Simulation summary

crystal & space group & system & observed & method & remark & result \\
\hline
Al4PAs2Sb & Pmm2 & Se at the P position (SeP), 1-in-4 replacement & - & DFT-PBE & - & theoretical maximum gap around the Fermi energy 0.645 eV; theoretical electronic gap between occupied and empty levels 0.000 eV \\
CaZrO3 & P3m1 & biaxially strained by +2% in the ordered crystal's own (0001) plane & - & HSE06@PBE & - & theoretical maximum gap around the Fermi energy 5.447 eV; theoretical electronic gap between occupied and empty levels 5.447 eV \\
SiO2 & P6322 & Sb substituting for Si, 25% Sb & undoped SiO2 (phase not stated): band gap 9.0 eV (300 K) & DFT-PBEsol & - & theoretical maximum gap around the Fermi energy 2.884 eV; theoretical electronic gap between occupied and empty levels 0.000 eV \\
ordered Cd0.75Zn0.25Te & P3m1 & neutral Cd antisite on the Zn site (CdZn), periodic cell with 32 atoms & - & RPBE & - & theoretical maximum gap around the Fermi energy 0.783 eV; theoretical electronic gap between occupied and empty levels 0.783 eV \\
ordered Ge0.3Si0.7 & Cm & P at the Si position (PSi) (site 6 of 7), 1-in-21 replacement & Ge0.3Si0.7 (alloy, amorphous): optical gap 1.5 eV (film, hydrogenated (a-Si1-xGex:H)) & DFT (LDA) & doubtful: the k-points may have missed a band edge, or a crossing of bands & theoretical maximum gap around the Fermi energy 0.469 eV; theoretical electronic gap between occupied and empty levels 0.000 eV \\
InGaAlN3 & P3m1 & neutral N interstitial, 36-atom cell & - & HSE06@PBE & - & theoretical maximum gap around the Fermi energy 1.642 eV; theoretical electronic gap between occupied and empty levels 1.642 eV; total spin magnetic moment of the cell 1 μ_B; largest atomic spin magnetic moment 0.224 μ_B \\
TlInP2S7 & C2 & - & - & LAK & - & theoretical maximum gap around the Fermi energy 2.410 eV; theoretical electronic gap between occupied and empty levels 2.410 eV \\
Cs2AgAlCl6 & Fm-3m & Sn at the Al position (SnAl), 1-in-4 replacement & - & r²SCAN+D3(BJ)-ATM & - & theoretical maximum gap around the Fermi energy 2.120 eV; theoretical electronic gap between occupied and empty levels 0.072 eV \\
H4MgZnO4 & C2/m & Ga substituting for Mg, 1 in 4 & - & PBE+D3(BJ) & - & theoretical maximum gap around the Fermi energy 2.307 eV; theoretical electronic gap between occupied and empty levels 0.000 eV \\
W2MoS5Te & Cm & neutral S vacancy defect (VS) (site 1 of 5), periodic cell with 27 atoms & - & PBE0@PBE & - & theoretical maximum gap around the Fermi energy 1.462 eV; theoretical electronic gap between occupied and empty levels 1.462 eV \\
Sb4SSe2Te3 & - & atomically thin sheet & - & DFT-HSE06 & - & theoretical maximum gap around the Fermi energy 1.033 eV; theoretical electronic gap between occupied and empty levels 1.033 eV \\
CaIn2O4 & I41/amd & Ag substituting for Ca, 1 in 4 & undoped CaIn2O4 (Pnma): band gap 3.2 eV (powder, approximate, RuO2-loaded photocatalyst) & PBE0 & - & theoretical maximum gap around the Fermi energy 1.956 eV; theoretical electronic gap between occupied and empty levels 0.000 eV; total spin magnetic moment of the cell 1 μ_B; largest atomic spin magnetic moment 0.331 μ_B \\